First-principles data

With DFT-HSE06, we obtain for tetragonal Cr₂SiO₆ [P4₂/mnm, No. 136] a magnetic moment per atom of 0.00 μB per atom.
With r2SCAN+rVV10, we obtain for orthorhombic Mg₃VN₂Se₂ [Pca2₁, No. 29] a magnetic moment per atom of 0.00 μB per atom.